When Ba2SnTiO6 (P4/mmm) is calculated with PBE, the a is 4.119 angstrom, the c-axis length is 8.197 angstrom, the mass density is 6.414 g/cc, the average nearest-neighbor distance ⟨d_NN⟩ is 2.192 angstrom, the shortest O–neighbor distance in the first coordination shell is 1.969 angstrom and the maximum distance from O to its first-shell neighbors is 2.130 angstrom.
When Mo2CoNiSi8 (P2/m) (4 GPa) is calculated with PBE, the a is 6.341 angstrom, the b-axis length is 3.645 angstrom, the c-axis length is 7.625 angstrom, the mass density is 5.242 g/cc, the average nearest-neighbor distance ⟨d_NN⟩ is 2.317 angstrom and the shortest Mo–neighbor distance in the first coordination shell is 2.522 angstrom.
We ran PBE+D3(BJ) on In5GaSbBi5 (Pmm2) (+1% axial strain in the [010] direction) and found that its a is 4.859 angstrom, its b-axis length is 4.925 angstrom, its c-axis length is 14.32 angstrom, its mass density is 8.772 g/cc, its average nearest-neighbor distance ⟨d_NN⟩ is 3.086 angstrom and its shortest Bi–neighbor distance in the first coordination shell is 3.059 angstrom.
We ran PBE on CaF2 (calcium difluoride) (P42/mnm) (+2.4% biaxial strain parallel to (001)) and found that its a is 5.361 angstrom, its c-axis length is 3.527 angstrom, its mass density is 2.557 g/cc, its average nearest-neighbor distance ⟨d_NN⟩ is 2.297 angstrom, its shortest Ca–neighbor distance in the first coordination shell is 2.297 angstrom and its maximum distance from Ca to its first-shell neighbors is 2.320 angstrom. When unstrained CaF2 (cubic, Fm-3m) is measured, the density is 3.18 g/cm³ (293 K).
We ran PBEsol on Ge3Si3N8 (Pm) and found that its a is 7.813 angstrom, its b-axis length is 2.994 angstrom, its c-axis length is 7.844 angstrom, its mass density is 4.316 g/cc, its average nearest-neighbor distance ⟨d_NN⟩ is 1.762 angstrom and its interaxial angle β in the conventional cell is 119.7 °.
When Li8HfO6 (R-3) (+1% biaxial strain parallel to (0001)) is calculated with PBE, the a is 5.547 angstrom, the c-axis length is 15.39 angstrom, the mass density is 4.008 g/cc, the average nearest-neighbor distance ⟨d_NN⟩ is 1.956 angstrom, the shortest O–neighbor distance in the first coordination shell is 1.911 angstrom and the maximum distance from O to its first-shell neighbors is 2.143 angstrom.
We ran PBE on ordered Ga0.8Al0.2P (Imm2) (-1.2% biaxial strain parallel to (001)) and found that its a is 3.848 angstrom, its b-axis length is 19.23 angstrom, its c-axis length is 5.558 angstrom, its mass density is 3.720 g/cc, its average nearest-neighbor distance ⟨d_NN⟩ is 2.371 angstrom and its shortest Al–neighbor distance in the first coordination shell is 2.369 angstrom.
We ran PBE on Ba2CaTi3O9 (Amm2) (-0.75% biaxial strain parallel to (001)) and found that its a is 3.909 angstrom, its b-axis length is 5.659 angstrom, its c-axis length is 17.36 angstrom, its mass density is 5.210 g/cc, its average nearest-neighbor distance ⟨d_NN⟩ is 2.036 angstrom and its shortest O–neighbor distance in the first coordination shell is 1.832 angstrom.